Computed values

LiAg3Ir4(SO4)8 in C2/m by DFT-HSE06 => atomic volume 13.0 Å3/atom